* β-Si3N4(0001) with 6.0 NH2 and 6.0 NH per nm², reaction N-H* + Ta(NMe2)5 → N-Ta(NMe2)4* + HNMe2 (first ligand exchange), 1.50 nm² cell: ωB97M-V//r2SCAN+rVV10 (remark: r2SCAN+rVV10 missed its lab check on barriers) ΔE‡ (from the adsorbed state) 1.59 eV, ΔETS with reactants at infinite separation as reference 0.79 eV, barrier for the back reaction of the adsorbed products 0.63 eV
* MoSi₂ (molybdenum disilicide), surface step with line direction [11̄1] on the (110) plane, C11b structure, unreconstructed, one layer high, from the vicinal (4 3 -1) surface with terraces 13.7 Å wide, second lowest-energy edge termination in PBEsol at midway chemical potentials, whose least coordinated atom is Si with 5 neighbours, with 1 more Si atom per period than the crystal and its terraces would have, for the Si atom with 7 neighbours within 3.13 Å: GGA-PBEsol displacement u⊥ from the bulk lattice site (normal to the vicinal plane, positive outwards) -0.03 angstrom, mean bond-length relaxation (d − d_bulk)/d_bulk -0.3 %
* CuYAs₂ (P4/nmm), structure optimized with r2SCAN: HSE06 ballistic conductance per unit area across the (001) plane 0.0670 ×10¹⁵ S/m², ballistic conductance per unit area across the (100) plane 0.490 ×10¹⁵ S/m², ballistic conductance per unit area across the (110) plane 0.421 ×10¹⁵ S/m², ballistic conductance per unit area across the (101) plane 0.457 ×10¹⁵ S/m², ballistic conductance per unit area across the (111) plane 0.406 ×10¹⁵ S/m²
* hexafluoroacetylacetone (enol) adsorbed on a free monolayer of MoS2, with one top S in 16 missing, adsorbed as the whole molecule, 0.72 per square nanometre: RPBE-D3//r2SCAN+rVV10 (remark: not checked against measurements) adsorption energy, defined as E(adsorbate/surface) − E(surface) − E(free adsorbate) -0.48 eV
* gas-phase reaction WCl5 + C6H5OH → W(OC6H5)Cl4 + HCl, second reactant: a molecular model of a phenolic hydroxyl; surface modeled: an oxidised carbon mask, or a resist: transition-state theory with Eckart tunneling on PW6B95-D3(BJ)//ωB97X-D3(BJ) (remark: not checked against measurements; strong spin-orbit coupling is left out) common logarithm of the high-pressure limiting rate coefficient in cm³ molecule⁻¹ s⁻¹ at 100 °C -16.5, common logarithm of the high-pressure limiting rate coefficient in cm³ molecule⁻¹ s⁻¹ at 200 °C -16.3, common logarithm of the high-pressure limiting rate coefficient in cm³ molecule⁻¹ s⁻¹ at 300 °C -16.1, common logarithm of the high-pressure limiting rate coefficient in cm³ molecule⁻¹ s⁻¹ at 400 °C -15.9
* formation of MoO(NH₂)(OH)Cl₂ from MoO₂Cl₂ and NH₃ via gas-phase addition: ωB97X-D3(BJ) entropy of the singlet transition state relative to the separated reactants at 298 K and 1 bar -150.9 J/(mol K), ZPE(TS) − ΣZPE(isolated reactants) for the singlet path -1.2 kJ/mol
* SiHF₂ adspecies on the Si termination of NbSi₂(101̄2): optB88-vdW//rev-vdW-DF2 (remark: the same calculation in rev-vdW-DF2 missed its lab check) formation energy E_f with respect to gaseous HF, SiH₄ and H₂ -3.18 eV
* aqueous [Y(H3SiO4)(H2O)7]²⁺, dodecahedral, singlet, ligand bound by 1 O, protonated at O ×3; ligand, in any protonation state: silicate: ωB97M-V/SMD//B3LYP-D4 with 12 explicit outer waters intrinsic atomic orbital charge summed over the explicit outer waters 0.52 e
* reorganized amorphous Al₂O₃ surface with fluorine after HF adsorption to a coverage of 0.9 nm⁻², reaction HF(g) → HF(surface, split or whole), 1.11 nm² supercell: HSE06//r2SCAN+rVV10 (remark: not checked against measurements; a rebuilt layer, which a real surface needn't reach; one patch of a glass that a learned potential made) cumulative average reaction energy up to this coverage, starting from zero -1.55 eV
* clean Si(001)-2×1, reaction SiHCl3(g) → SiCl3* + H* (dissociative adsorption) at the two atoms of one dimer (bare Ge and bare Ge), 2.36 nm² cell: transition-state theory on HSE06-D3(BJ)//r2SCAN+rVV10 (remark: r2SCAN+rVV10 missed its lab check on barriers) lg(k/s⁻¹), adsorbed state → TS, at 800 °C 8.9, lg(k/s⁻¹), adsorbed state → TS, at 1000 °C 9.3
* surface-hydroxylated hexagonal La₂O₃(0001) with a rearranged, OH-bearing structure, after adsorption of 0.8 × 10¹⁴ HCl molecules/cm², 1.20 nm² supercell: r2SCAN+rVV10 q_Cl from Bader charge analysis, averaged over added Cl with 1 La in the first coordination shell -0.79 e, d_Cl-La (avg.), added Cl bound to 1 La 2.979 angstrom
* single gas-phase pair of neutral C and Bi atoms, lowest state identified, atoms colliding head-on, vs. initial relative kinetic energy: scalar-relativistic PBE0 (remark: not checked against measurements) minimum interatomic separation R_min in a collision at 300 eV 0.685 angstrom, minimum interatomic separation R_min in a collision at 1000 eV 0.4687 angstrom, minimum interatomic separation R_min in a collision at 3000 eV 0.3094 angstrom